ordered Cd0.25Zn0.75S [Pm, monoclinic], (100) biaxial strain, ε = -1.6%; PBEsol; lowest optical phonon at the zone centre (negative if imaginary): 47.79 cm⁻¹; mean electronic relative permittivity: 6.109; long-wavelength refractive index (mean over directions): 2.472
TeO3 (tellurium trioxide) [R-3c, rhombohedral], under 10 GPa pressure; PET-MAD-S 1.6 (machine-learned potential); lowest optical phonon at the zone centre (negative if imaginary): 233.0 cm⁻¹